Simulation summary

Calculations on trigonal AsPd₂Te₃ [No. 164] with DFT-LDA yield a density of states within about 0.4 eV of the Fermi energy of 0.450 states/eV per atom.